First-principles data

- splitting of RhCl(CO)* into co-products RhCl* and CO* on the (100) face of rhodium: harmonic transition-state theory on optB88-vdW//rev-vdW-DF2 (remark: the same calculation in rev-vdW-DF2 missed its lab check on barriers) base-10 logarithm of the forward reaction rate constant in s⁻¹ at 200 °C 8.8, base-10 logarithm of the forward reaction rate constant in s⁻¹ at 300 °C 9.5, base-10 logarithm of the forward reaction rate constant in s⁻¹ at 400 °C 10.0, common logarithm of the rate constant of the back reaction in s⁻¹ per site, at 300 °C and unit coverages 10.0
- Ru (P63/mmc), Cu-Cl complex (substitutional Cu and off-center substitutional Cl on two Ru sites), 96-site supercell, pair separation 2.81 Å, lattice-site separation 2.71 Å, 1 common host neighbor, Cl coordinated by 3 Ru: r2SCAN (remark: this method missed its lab check on indium's pairs in Cu and Ag; may include binding to the vacancy beside Cl) Eb (positive if bound) 0.331 eV
- Si(100)-(2×1), with one F on each dimer atom, one impact of a neutral 25 eV H atom, incident along the normal, aimed at a point 0.1 Å from the highest Si atom, on a line that passes 0.59 Å from F 1.5 Å above the top and 0.10 Å from Si at the top, slab at 0 K, at the moment of the greatest force on the projectile: r2SCAN molecular dynamics (remark: the pseudopotentials make the closest collision's repulsion too low; one trajectory, not a mean) distance r from the incident particle to the nearest Si atom 0.74 Å, kinetic energy carried by the projectile 4.64 eV
- zinc-blende GaP (F-43m), Cu on Ga's site, charge -1, spin 1/2, about C1 symmetry, nucleus: Cu with 4 P at 2.29 to 2.30 Å, part of the defect and with the most spin: PBEsol on HSE06 geometries (remark: transition-metal guests' couplings missed their lab check; much of the isotropic part may be the PAW potential's error; the orbital term is left out, and may be large) isotropic ⁶³Cu HFCC -42.5 MHz
- quartz (SiO2) (P3221), C(Si)-S(O), global-minimum configuration found for each charge state: HSE06 (remark: the supercell may bias an open shell's anisotropy; not checked against measurements) formation energy change ΔE_form at the VBM for defect charge +1 and a -1.5% hydrostatic change in cell volume -13 meV, formation energy change ΔE_form at the VBM for defect charge +1 and a +1.5% hydrostatic change in cell volume 24 meV, formation energy at -2% (001) biaxial strain relative to the unstrained crystal, charge state +1, Fermi level at the valence band maximum -23 meV, ΔE_form (-1% strain, uniaxial stress ∥ [100], q = +1, EF at VBM, most stable orientation) -59 meV, ΔE_form (+1% strain, uniaxial stress ∥ [100], q = +1, EF at VBM, most stable orientation) -31 meV
- VN (P-6m2), palladium diffusion by exchange with a vacancy, substituting for V, as a complex with a vacant V site: optB86b-vdW on r2SCAN geometries (remark: the same calculation in r2SCAN missed its lab check; a structure wasn't relaxed in its final electronic state) Q at fixed vacancy concentration 2.34 eV
- interstitial O near the interface of amorphous Al2O3 on amorphous InGa3Zn2O8, 0.2 Å into the amorphous InGa3Zn2O8 from interface 1, bonded to 1 O at charge +2, bonded to 2 Ga + 2 Zn at charge -2: r2SCAN (remark: one site in one model; a metastable level in HSE06; the glass itself may hold the carrier; includes a wider rearrangement of the stack; its depth differs with its charge; the same calculation in HSE06 missed its lab check) (+1/-1) charge transition level above the a-InGa3Zn2O8 VBM 0.78 eV
- wurtzite AlN (P63mc), K(Al) center, charge +1, spin 3/2, about C3v symmetry, nucleus: Al with 4 N at 1.88 to 1.90 Å, 3.25 Å from the atom with the most spin, mean of 3 alike: DD-PBE0 on HSE06 geometries (remark: a state with opposed spins is lower; the ground state is unsure) ²⁷Al CQ 1.80 MHz, local spin population from Voronoi analysis -0.001 electrons